PBEsol gives palladium monosilicide [Fm-3m] (at 1.5 GPa) a ρ of 7.237 g/cc, a nearest-neighbor distance averaged over all atoms of 2.490 Å and a shortest Pd–X distance (X any atom) of 2.490 Å. Measurements on PdSi (Pnma) at ambient pressure find a density of 7.69 g/cm³.